At the r2SCAN+rVV10 level, a-Al2O3–ZrO2–SiO2–MgO (35.1 mol% Al2O3, 27 mol% ZrO2, 25.7 mol% SiO2, 12.2 mol% MgO) (remark: a learned potential made the glass) shows a density of 3.52 g/cm³.